First-principles data

HSE06 gives a defect pair of a S substitutional on O and a S substitutional on O in monoclinic hafnium dioxide (P2_1/c) (charge -1, spin 1/2, on the O site with 3 Hf at a mean 2.08 Å and the O site with 3 Hf at a mean 2.08 Å, about C1 symmetry, nucleus: S with 4 Hf at 2.43 to 2.89 Å and 4 O at 2.65 to 2.74 Å, part of the defect, 2.45 Å from the atom with the most spin) (remark: the isotropic part lacks core polarization) an A_iso(³³S) of -1.45 MHz and a b(³³S) [A∥ = a + 2b] of 0.22 MHz.